Calculated properties

* amorphous Al2O3 with 7.2 OH per nm², reaction [C4H9O3P]H* + MoO2Cl2 → [C4H9O3P]MoOCl2(OH)* at a full inhibitor layer of butylphosphonic acid (bound by BuPO3H2 + OH* → PC4H10O3* + H2O; 5.4 per nm²), 1.11 nm² cell, gas at 10 Pa: transition-state theory on ωB97M-V//r2SCAN+rVV10 (remark: not checked against measurements; an unconfirmed saddle; one patch of a glass that a learned potential made; the product can fall back, so it assumes a further step that takes 1 s; the reference layer relaxed to a lower form; the slab has a lower form; with estimated vibrations) log10(r_net / s⁻¹) per site at 250 °C, competing reactions neglected -14.1, log10(r_net / s⁻¹) per site at 400 °C, competing reactions neglected -14.0, log10(r_net / s⁻¹) per site at 550 °C, competing reactions neglected -13.9
* methylated a-SiO2 (SiOCH model) with 2.8 Si-CH3 and 1.4 OH per nm², reaction [C2H3O2]* + Ru(C6H6)(chd) → [C2H3O2]Ru(C6H6)* + chd (Ru(C6H6)(chd) = (benzene)(1,3-cyclohexadiene)ruthenium) at a full inhibitor layer of acetic acid (bound by AcOH + OH* → C2H3O2* + H2O; 0.7 per nm²), 10 Pa gas pressure, 1.45 nm² cell: transition-state theory on rev-vdW-DF2//r2SCAN+rVV10 (remark: not checked against measurements; from a constrained structure, not a true saddle; one patch of a glass that a learned potential made; the products lie above the transition state; the separated products may be too high; the slab may have a lower form; with estimated vibrations) log10(r_net / s⁻¹) per site at 150 °C, competing reactions neglected -36.1, log10(r_net / s⁻¹) per site at 250 °C, competing reactions neglected -28.8, log10(r_net / s⁻¹) per site at 350 °C, competing reactions neglected -24.0